{"formula": "Mo(110) surface with a 1/2 ML (2×1) oxygen overlayer in threefold sites", "case": "C atom (bonded to 3 F and C; one of 2 alike) of intact adsorbed hexafluoroacetylacetone (enol), coverage 0.89 per nm²", "xc": "PBEsol ΔSCF on r²SCAN+rVV10 geometries", "remark": "not checked against measurements; at best metastable, as a reacted form is lower", "core-level C 1s binding-energy shift (relative to C bonded to 3 F and C in gaseous Hhfac, a mean over 2 such atoms, after adding the adsorbate-free surface's work function) [eV]": -2.08}
{"formula": "hydroxylated (0001) surface of α-Al₂O₃ with a bridging OH density of 15.3 nm⁻²", "case": "C atom (in CH3In; bonded to 3 H and In) of the adsorbed product of the step O-H* + O-InMe2* → (O)2InMe* + CH4 (earlier: InMe3 binds at O-H and loses Me as CH4), coverage 0.73 per nm²", "xc": "r²SCAN ΔSCF on r²SCAN+rVV10 geometries", "remark": "not checked against measurements; the product may have lower forms", "core-level C 1s binding-energy shift (relative to C bonded to 3 H and In in gaseous InMe3) [eV]": -0.79, "initial-state part of the C 1s shift (relative to C bonded to 3 H and In in gaseous InMe3) [eV]": -0.05, "final-state (screening) part of the C 1s shift (relative to C bonded to 3 H and In in gaseous InMe3) [eV]": -0.74}
{"formula": "OH-terminated α-cristobalite SiO₂(101) bearing 4.9 single Si–OH groups per square nanometer", "case": "C atom (bonded to 3 H and C; one of 6 alike) of intact adsorbed La(iPrCp)3, coverage 0.61 per nm²", "xc": "PBEsol ΔSCF on r²SCAN+rVV10 geometries", "remark": "not checked against measurements", "core-level C 1s binding-energy shift (relative to C bonded to 3 H and C in gaseous La(iPrCp)3, a mean over 6 such atoms) [eV]": -0.42}
{"formula": "fluorinated (001)-oriented m-HfO₂ slab with 7.6 bridge-bonded F atoms per nm²", "case": "C atom (bonded to H, O and 2 C) of intact adsorbed iPrOH, coverage 0.95 per nm²", "xc": "PBEsol ΔSCF on r²SCAN+rVV10 geometries", "remark": "not checked against measurements; one of several forms of this termination; the surface is metastable, as it has a lower form", "core-level C 1s binding-energy shift (relative to C bonded to H, O and 2 C in gaseous iPrOH) [eV]": 0.05}
{"formula": "β-Si₃N₄(0001) (6.0 NH₂/nm², 6.0 NH/nm²)", "case": "C atom (in a molecule with no bond to the surface; bonded to 4 C; one of 2 alike) of intact adsorbed 2,2,6,6-tetramethyl-3,5-heptanedione (enol), coverage 0.67 per nm²", "xc": "PBEsol ΔSCF on r²SCAN+rVV10 geometries", "remark": "not checked against measurements", "core-level C 1s binding-energy shift (relative to C bonded to 4 C in gaseous Hthd, a mean over 2 such atoms) [eV]": -0.94}
{"formula": "dimerized Si(100) (2×1) with a monolayer of Cl, one on each dimer atom", "case": "C atom (bonded to 3 H and Al; one of 2 alike) of intact adsorbed AlHMe2, coverage 0.85 per nm²", "xc": "r²SCAN ΔSCF on r²SCAN+rVV10 geometries", "remark": "not checked against measurements; at best metastable, as a reacted form is lower", "core-level C 1s binding-energy shift (relative to C bonded to 3 H and Al in gaseous AlHMe2) [eV]": -1.54, "initial-state part of the C 1s shift (relative to C bonded to 3 H and Al in gaseous AlHMe2) [eV]": -0.07, "final-state (screening) part of the C 1s shift (relative to C bonded to 3 H and Al in gaseous AlHMe2) [eV]": -1.47}
{"formula": "hydroxylated m-ZrO₂(001) slab with 7.5 bridge-bonded OH per nm² of surface", "case": "C atom (in C6H18HfN3; bonded to 3 H and N; one of 6 alike) of the adsorbed product of the step O-H* + Hf(NMe2)4 → O-Hf(NMe2)3* + HNMe2, coverage 0.93 per nm²", "xc": "HSE06 ΔSCF on r²SCAN+rVV10 geometries", "remark": "not checked against measurements; the product may have lower forms", "core-level C 1s binding-energy shift (relative to C bonded to 3 H and N in gaseous Hf(NMe2)4, a mean over 8 such atoms) [eV]": -0.59}
{"formula": "bare (0001)-oriented ruthenium surface", "case": "C atom (bonded to O and 2 C; one of 3 alike) of intact adsorbed Ru(acac)3, coverage 0.63 per nm²", "xc": "RPBE ΔSCF on r²SCAN+rVV10 geometries", "remark": "not checked against measurements; partly dissociated, with a bond stretched by over 18%", "core-level C 1s binding-energy shift (relative to C bonded to 4 H in gaseous CH4, after adding the adsorbate-free surface's work function) [eV]": -0.15}
{"formula": "hydroxylated (0001) slab of wurtzite ZnO (bridging OH: 5.6 nm⁻²)", "case": "C atom (bonded to 3 H and N; one of 4 alike) of intact adsorbed SiMe2(NMe2)2, coverage 0.92 per nm²", "xc": "PBEsol ΔSCF on r²SCAN+rVV10 geometries", "remark": "not checked against measurements; the slab has an unscreened polarization field; a bond of the surface opens", "core-level C 1s binding-energy shift (relative to C bonded to 3 H and N in gaseous SiMe2(NMe2)2) [eV]": -2.11}
{"formula": "SiO₂ on 4H-SiC(0001) and (000-1)", "case": "C atom (bonded to 3 Si at 1.78 to 1.79 Å; 1.9 Å from the defect's centre; 6.4 Å into the 4H-SiC from the interface at the Si face (0001) of 4H-SiC) at a Si vacancy (charge -2; 5.8 Å into the 4H-SiC from the interface at the Si face (0001) of 4H-SiC) in a stack", "xc": "PBEsol ΔSCF on HSE06 geometries", "remark": "atoms' shifts narrowly missed their lab check; one small model of the interface", "core-level C 1s binding-energy shift (relative to the mean line inside the 4H-SiC without the defect) [eV]": -2.47, "initial-state part of the C 1s shift (relative to the mean line inside the 4H-SiC without the defect) [eV]": -2.29, "final-state (screening) part of the C 1s shift (relative to the mean line inside the 4H-SiC without the defect) [eV]": -0.18}
{"formula": "bare TiN(100)", "case": "C atom (bonded to 3 H and C; 2.8 Å above the adsorbate-free surface's top heavy atom; one of 2 alike) of intact adsorbed tBuCOOH, coverage 0.86 per nm²", "xc": "r²SCAN ΔSCF on r²SCAN+rVV10 geometries", "remark": "not checked against measurements; at best metastable, as a reacted form is lower; the hole is probably overscreened in this small cell", "core-level C 1s binding-energy shift (relative to C bonded to 3 H and C in gaseous tBuCOOH, a mean over 3 such atoms, after adding the adsorbate-free surface's work function) [eV]": -1.99, "final-state (screening) part of the C 1s shift (relative to C bonded to 3 H and C in gaseous tBuCOOH, a mean over 3 such atoms, after adding the adsorbate-free surface's work function) [eV]": -1.98}
{"formula": "bare (111)-oriented aluminum surface", "case": "C atom (in CH3; bonded to 3 H, and to Al of the surface; one of 2 alike) of the adsorbed product of the step AlMe2* → AlMe* + Me* (earlier: AlMe3 monomer dissociates at its bond to Me), coverage 0.91 per nm²", "xc": "PBEsol ΔSCF on r²SCAN+rVV10 geometries", "remark": "not checked against measurements; the product may have lower forms", "core-level C 1s binding-energy shift (relative to C bonded to 3 H and Al in gaseous AlMe3, after adding the adsorbate-free surface's work function) [eV]": -2.21}
{"formula": "bare (111)-oriented iridium surface", "case": "C atom (bonded to 3 H and N) of intact adsorbed MeNH2, coverage 0.98 per nm²", "xc": "RPBE ΔSCF on r²SCAN+rVV10 geometries", "remark": "not checked against measurements", "core-level C 1s binding-energy shift (relative to C bonded to 3 H and N in gaseous MeNH2, after adding the adsorbate-free surface's work function) [eV]": -0.62}